Calculated properties

crystal, symmetry, system, functional, remark, result
diamond cubic Si, Fd-3m, "B on Si's site next to Ga on Si's site, charge -1, spin 1/2, about C3v symmetry, nucleus: Si with 4 Si at 2.36 to 2.37 Å, 6.08 Å from the atom with the most spin, mean of 3 alike", DD-PBE0 on HSE06 geometries, probably depends on the cell's size, Voronoi spin population of the atom 0.019 electrons
3C-SiC, F-43m, "vacancy of C next to a vacancy of Si, 3C polytype, charge -1, spin 1/2, about Cs symmetry, nucleus: Si with 4 C at 1.83 to 1.91 Å, 1.83 Å from the atom with the most spin, mean of 2 alike", r²SCAN on HSE06 geometries, -, Voronoi spin population of the atom 0.007 electrons
β-Si3N4, P6_3/m, "complex formed by P incorporated on the Si sublattice and P incorporated on the Si sublattice, charge +1, spin 1/2, about C1 symmetry, nucleus: P with 4 N at 1.68 to 2.08 Å, part of the defect and with the most spin", DD-PBE0 on HSE06 geometries, this charge is never the stable one, Voronoi spin population of the atom 0.439 electrons
α-quartz SiO2, -, "C incorporated on the Si sublattice, charge -1, spin 1/2, about C1 symmetry, nucleus: Si with 4 O at 1.60 to 1.63 Å, 2.9 Å from the atom with the most spin", HSE06, this charge is never the stable one, Voronoi spin population of the atom 0.021 electrons; s-projected spin magnetization within the atom's PAW sphere 0.006 electrons; local p-channel spin population (PAW-sphere projection) 0.009 electrons; atomic d spin population ρd (PAW sphere) 0.004 electrons
baddeleyite-type HfO2, -, "W in an interstitial position, charge +1, spin 1/2, about C1 symmetry, nucleus: Hf with 7 O at 2.04 to 2.26 Å, 4.94 Å from the atom with the most spin", r²SCAN on HSE06 geometries, -, Voronoi spin population of the atom 0.007 electrons
zinc-blende SiGe, F-43m, "complex formed by P incorporated on the Ge sublattice and a Si vacancy, an ordered alloy, charge -1, spin 1, about C3v symmetry, nucleus: P with 3 Si at 2.30 Å, part of the defect, 3.72 Å from the atom with the most spin", HSE06, the ground state is unsure, Voronoi spin population of the atom 0.014 electrons; s-projected spin magnetization within the atom's PAW sphere -0.001 electrons; local p-channel spin population (PAW-sphere projection) 0.001 electrons; atomic d spin population ρd (PAW sphere) 0.002 electrons